1. Ag2Hg3US6 (C2/m): hybrid DFT (HSE06) calculated least direct gap 1.28 eV, calculated band gap with spin-orbit coupling 0.90 eV, calculated least direct gap with spin-orbit coupling 1.07 eV
2. Ba3SmRhO6 (barium samarium rhodium oxide) (#167): hybrid DFT (HSE06) (remark: 4f levels left out) calculated least direct gap 3.79 eV
3. Tl4GaBr5 (thallium gallium bromide) (#139): r2SCAN+rVV10 calculated least direct gap 2.11 eV, calculated band gap with spin-orbit coupling 1.91 eV
4. Ag2Si2O5 (#60): hybrid DFT (HSE06) calculated least direct gap 3.18 eV, calculated band gap with spin-orbit coupling 2.83 eV
5. CsRb2U2O7 (cesium rubidium uranium oxide) (#63): hybrid DFT (HSE06) calculated least direct gap 2.97 eV
6. TlCaP3O9 (#188): hybrid DFT (HSE06) calculated least direct gap 5.94 eV, calculated band gap with spin-orbit coupling 5.45 eV, calculated least direct gap with spin-orbit coupling 5.72 eV
7. C16H20N6O8Zn (#2): hybrid DFT (HSE06) calculated least direct gap 3.17 eV, calculated band gap with spin-orbit coupling 3.11 eV
8. MnSc2TiO6 (manganese scandium titanium oxide) (#14): r2SCAN+U calculated least direct gap 2.05 eV
9. PdPtS2 (palladium platinum sulfide) (#47): hybrid DFT (HSE06) calculated least direct gap 1.20 eV, calculated band gap with spin-orbit coupling 0.96 eV, calculated least direct gap with spin-orbit coupling 1.11 eV
10. CsGdMnS3 (Cmcm): hybrid DFT (HSE06) calculated least direct gap 3.13 eV
11. Hg(PF6)Br (#1): hybrid DFT (HSE06) calculated least direct gap 3.50 eV, calculated band gap with spin-orbit coupling 3.21 eV, calculated least direct gap with spin-orbit coupling 3.44 eV
12. NaAgSr2Cl6 (sodium silver strontium chloride) (#146): r2SCAN+rVV10 calculated least direct gap 4.04 eV